Simulation summary

1. Ca₂Pd₄Ga₃ [Cmce]: DFT (r2SCAN) average volume per atom 18 Å^3/atom